IrUSi (Pnma) by r2SCAN → maximum magnetic moment on an individual atom 1.89 Bohr magnetons, saturation magnetization 0.00 T, spin polarization ratio at the Fermi energy (absolute value) 0.0 %, ferromagnetic stabilization energy relative to the lowest competing magnetic order -58 meV per magnetic atom
SbNH3Cl7 (P1), species: HCl, start: crystal by r²SCAN+D4 (remark: the crystal is unstable) → average HCl desorption energy for complete release 0.16 eV per molecule